Computed values

## ordered Sn₀.₅Ge₁.₅SiN₄ (R-3m), gallium on the silicon site, 1 in 4
HSE results
remark: doubtful: it includes the strain energy of another functional's geometry
ΔE_sub: 2.9 eV

## YPd₅Si (P4/mmm), gold on the palladium site (12-fold site), 1 in 20
AM05 results
remark: doubtful: it includes the strain energy of another functional's geometry
ΔE_sub: 0.3 eV

## Zr₃Ir₂NiZn₂Ga (Cm), scandium on the zirconium site (site 1 of 2), 1 in 9
MACE-MPA-0 (machine-learned potential) results
ΔE_sub: -0.1 eV

## LaIr₂SnSb (Cmme), indium on the tin site, 1 in 6
TM results
remark: doubtful: it includes the strain energy of another functional's geometry
ΔE_sub: 0.5 eV

## Ca₅Ag₂Cd (Fmmm), mercury on the silver site, 1 in 8
GGA-PBEsol results
ΔE_sub: -0.5 eV

## Hf₅Ge₃ (P6₃/mcm), lanthanum on the hafnium site (8-fold site), 1 in 20
r2SCAN+D3(BJ)-ATM+SOC results
remark: doubtful
ΔE_sub: 2.3 eV

## Ba₄Mg₃ (Cmmm), aluminum on the magnesium site, 1 in 12
GGA-PBEsol results
ΔE_sub: 0.1 eV

## FePtPdNi₅ (P4/mmm), cobalt on the nickel site (next to 4 Fe and 8 Ni), 1 in 20
OFR2 results
remark: doubtful: it includes the strain energy of another functional's geometry
ΔE_sub: 0.1 eV

## GaSe (P-6m2), bismuth on the gallium site (site 1 of 2), 1 in 16
rev-vdW-DF2 results
ΔE_sub: 2.1 eV

## LaYPd₂ (P4/mmm), platinum on the palladium site, 1 in 16
PET-OMat-S (machine-learned potential) results
ΔE_sub: -0.7 eV

## Sc₄InAlN₆ (Pmm2), antimony on the nitrogen site (site 1 of 6), 1 in 24
HSE results
ΔE_sub: 7.4 eV

## orthorhombic WO₃ (Pbcn), tellurium on the tungsten site, 1 in 8
GGA-PBEsol results
remark: doubtful: the cell isn't fully relaxed
ΔE_sub: 5.6 eV

## stibnite Sb2S3 (Pnma), Na substituting for Sb (3-fold site), 1 in 16
rVV10 results
ΔE_sub: 0.1 eV

## RhAl₃ (P4₂/mnm), gallium on the aluminum site (2-fold site), 1 in 24
r2SCAN+rVV10 results
ΔE_sub: 0.1 eV

## ordered Hg₀.₄Zn₀.₆Se (Cm), iron on the zinc site (site 1 of 3), 1 in 9
PET-OMat-S (machine-learned potential) results
ΔE_sub: 1.4 eV

## Zr₇C₂N₅ (P-1), oxygen on the nitrogen site (site 1 of 3), 1 in 10
SOGGA results
remark: doubtful: it includes the strain energy of another functional's geometry
ΔE_sub: -1.6 eV

## Cd₅Zn₂Se₇ (Cm), sulfur on the selenium site (site 1 of 7), 1 in 21
N12 results
remark: doubtful: it includes the strain energy of another functional's geometry
ΔE_sub: -0.1 eV

## Al₂B₄PAs₅ (Cm), silicon on the arsenic site (site 3 of 5), 1 in 15
GGA-PBEsol results
ΔE_sub: 0.3 eV

## CsMg₂Cd₂As₃ (Pmmm), zinc on the cadmium site, 1 in 8
r²SCAN results
ΔE_sub: -0.1 eV

## BaLaZn₂Si₂ (P-3m1), cadmium on the zinc site, 1 in 8
r2SCAN+SOC results
ΔE_sub: 0.4 eV

## Pt₂Cu₄Al₉ (R3), lead on the platinum site (site 2 of 2), 1 in 4
r²SCAN results
ΔE_sub: 5.9 eV

## Sr4As2Te (I41/amd), Sn substituting for As, 1 in 8
HSE results
remark: doubtful: it includes the strain energy of another functional's geometry
ΔE_sub: 2.8 eV

## NiTi (Pnma), molybdenum on the titanium site, 1 in 16
PET-OMat-S (machine-learned potential) results
ΔE_sub: 1.1 eV

## Y₂Rh₃Au (R-3m), nickel on the gold site, 1 in 4
r2SCAN+rVV10 results
ΔE_sub: 0.2 eV

## Hf₃Ta₂S₃Se₇ (P3m1), arsenic on the sulfur site (site 2 of 3), 1 in 9
r²SCAN results
remark: doubtful: it includes the strain energy of another functional's geometry
ΔE_sub: 2.6 eV

## MgTa3B8 (P6/mmm), Ca substituting for Mg, 1 in 4
r2SCAN+SOC results
ΔE_sub: -0.5 eV

## double perovskite Ba₂InTaO₆, strontium on the barium site, 1 in 8
WC results
remark: doubtful: it includes the strain energy of another functional's geometry
ΔE_sub: 0.3 eV

## Ca6Sn2O (Fm-3m), Mn substituting for Sn, 1 in 8
GGA-PBEsol results
remark: doubtful
ΔE_sub: 4.3 eV

## kesterite-type Cu₂ZnSnSe₄, germanium on the tin site, 1 in 4
OFR2 results
remark: doubtful: it includes the strain energy of another functional's geometry
ΔE_sub: 0.3 eV

## CsAgC2 (P42/mmc), As substituting for C, 1 in 16
r²SCAN results
ΔE_sub: 1.6 eV

## Y₅Hf₃As₈ (R-3m), phosphorus on the arsenic site (next to 3 Hf and 3 Y), 1 in 16
TM results
remark: doubtful: it includes the strain energy of another functional's geometry
ΔE_sub: -0.3 eV

## ordered In₀.₇₅Ga₀.₂₅Sb (Cm), selenium on the antimony site (site 6 of 8), 1 in 24
GGA-PBEsol results
remark: doubtful
ΔE_sub: -0.5 eV